* N diffusion along the Σ5 (001) twist grain boundary in bcc Mo: r²SCAN (remark: this method missed its lab check) interstitial N E$_m$ ∥ [310] 1.77 eV, interstitial N E$_m$ ∥ [-130] 1.77 eV
* N diffusion along the Σ3 (112)[1-10] symmetric tilt grain boundary in bcc W: r²SCAN (remark: this method missed its lab check) interstitial N E$_m$ ∥ [1-10] 1.93 eV, interstitial N E$_m$ ∥ [11-1] 2.11 eV